[r2SCAN meta-GGA] BaZnO2 (space group Pna21): E_form = -2.18 eV/atom
[GGA-PBEsol] Zn2Cu2Sn3SiP8 (space group C2): E_form = -0.11 eV/atom
[GGA-PBEsol] Li2AgAsS4 (space group I-42m): E_form = -0.58 eV/atom
[PET-MAD-S 1.6 (machine-learned potential)] CuPd5AuSn (space group Amm2): E_form = -0.26 eV/atom
[vdW-DF-cx] ThSe2Cl2 (space group C2/m), sheet, 1 layer (remark: doubtful: it includes the strain energy of another functional's geometry): E_form = -1.62 eV/atom
[HSE06 hybrid DFT] MnFe4Ni15 (space group P4/mmm): E_form = -0.26 eV/atom
[r2SCAN-L] Hf2S3Te (space group C2/m), ultrathin sheet, 1-layer (remark: doubtful: it includes the strain energy of another functional's geometry): E_form = -1.55 eV/atom
[HSE06 hybrid DFT] Cr2Se2ClI (space group Pmm2) (remark: doubtful: it includes the strain energy of another functional's geometry): E_form = -0.95 eV/atom
[DFT-LDA] SrSbS2I (space group P21/m) (remark: doubtful: it includes the strain energy of another functional's geometry): E_form = -1.24 eV/atom
[r2SCAN+SOC] Ba2Ag3PdZn4 (space group C222) (remark: doubtful: it includes the strain energy of another functional's geometry): E_form = -0.28 eV/atom
[PET-OMat-S (machine-learned potential)] In3NSb2 (space group I-4m2): E_form = 0.19 eV/atom
[SCAN+rVV10] BaTa2As2O11 (space group R-3m) (remark: doubtful: it includes the strain energy of another functional's geometry): E_form = -2.48 eV/atom